Simulation summary

cubic ordered In0.75Al0.25As in P-43m, carbon in an interstitial position (C_{i}), an ordered alloy | DD-RSH-CAM (remark: a charge may not be stable; a lower state may be missing; this method missed its lab check) | most positive stable charge state: 2 e
2H-MoSe2 in P63/mmc, As on Se's site | DD-RSH-CAM (remark: this method missed its lab check) | most positive stable charge state: 0.00 e | lower end of the stable charge-state range: -1 e
substitutional defect Ga_Se in an unsupported 2H-WSe2 sheet one monolayer thick | HSE06 | maximum stable charge state: 1 e | lowest accessible stable charge state q: -1 e
ferroelectric orthorhombic hafnium oxide, arsenic in an interstitial position (As_{i}) | HSE06 (remark: a lower state may be missing; this method missed its lab check) | most positive stable charge state: 5 e
triclinic ordered Hf0.5Zr0.5O2 in P-1, chromium dopant on a hafnium site (Cr_{Hf}), an ordered alloy | r2SCAN with HSE06 band edges (remark: a further charge may be stable; this method missed its lab check) | most positive stable charge state: 2 e | lower end of the stable charge-state range: -2 e
vacancy of N in free-standing monolayer h-BN | dielectric-dependent range-separated hybrid r2SCAN | maximum stable charge state: 1 e | lowest accessible stable charge state q: -1 e
α-germanium selenide in Pnma, copper in an interstitial position (Cu_{i}) | DD-RSH-CAM (remark: a lower state may be missing; this method missed its lab check) | most positive stable charge state: 1 e | lower end of the stable charge-state range: -1 e
CuAu-ordered Ga0.5Al0.5As, platinum dopant on an aluminum site (Pt_{Al}), an ordered alloy | r2SCAN with HSE06 band edges (remark: a charge may not be stable) | most positive stable charge state: 2 e | lower end of the stable charge-state range: -2 e
monoclinic ZrO2 in P21/c, As on Zr's site | HSE06 (remark: this method missed its lab check) | most positive stable charge state: 1 e | lower end of the stable charge-state range: -1 e
As2Se3 in C2/m, interstitial Ta | r2SCAN+rVV10 with HSE06 band edges (remark: a lower state may be missing; the guest may have taken a host atom's site; a further charge may be stable; this method missed its lab check) | most positive stable charge state: 3 e
ceria (CeO2), titanium dopant on a cerium site (Ti_{Ce}) | HSE06 (remark: this method missed its lab check) | most positive stable charge state: 4 e | lower end of the stable charge-state range: 0.00 e
aluminum arsenide, niobium dopant on an aluminum site (Nb_{Al}) | HSE06 (remark: a charge may not be stable) | most positive stable charge state: 2 e
cubic strontium titanate in Pm-3m, molybdenum dopant on a titanium site (Mo_{Ti}) | DD-RSH-CAM (remark: a further charge may be stable) | most positive stable charge state: 2 e
diamond-cubic Ge in Fd-3m, interstitial W | r2SCAN with HSE06 band edges (remark: a lower state may be missing; this method missed its lab check) | most positive stable charge state: 1 e | lower end of the stable charge-state range: 0.00 e
gallium phosphide, arsenic dopant on a gallium site (As_{Ga}) | DD-RSH-CAM | most positive stable charge state: 2 e | lower end of the stable charge-state range: -1 e
zinc-blende Ge0.5Si0.5 in F-43m, tantalum dopant on a silicon site (Ta_{Si}) | r2SCAN with HSE06 band edges (remark: a further charge may be stable) | most positive stable charge state: 1 e | lower end of the stable charge-state range: -1 e